[DFT-PBEsol] Ta4Ti2N3 in C2/m: Ti-site bond length averaged over the 3 nearest neighbours = 2.093 Å